First-principles data

tavorite-type LiMn(PO$_4$)F / r²SCAN+U / net magnetic moment μ 0.00 μ_B/atom
Ni$_2$TiTe$_3$ in P2$_1$/m, #11 / r²SCAN+rVV10 / crystal density 6.72 g/cm^3 / E$_{hull}$ (compound itself excluded from the hull) 3 meV/atom / cohesive energy 4.22 eV atom⁻¹ / DOS at E$_F$ 0.65 per eV per atom
BaBi$_2$O$_4$ in C2/m, #12 / HSE06 / minimum anti-site pair energy 1.46 eV
rock salt CdO / r²SCANh / calculated bandgap 0.83 eV; vs experiment: optical gap = 2.3 eV (undoped)
Sc$_2$SnTe in Cmcm, #63 / r²SCAN+rVV10 / net magnetic moment μ 0.00 μ_B/atom
KTaWO$_6$ in Ima2, #46 / r²SCAN / crystal density 5.88 g/cm^3 / E$_{hull}$ (compound itself excluded from the hull) -10 meV/atom / cohesive energy 6.45 eV atom⁻¹
MgNi$_4$As$_2$ in P4$_2$/mnm, #136 / r²SCAN / bulk modulus K 150 GPa
C12TeF10 in P21 / r²SCAN / E$_f$ -0.73 eV atom⁻¹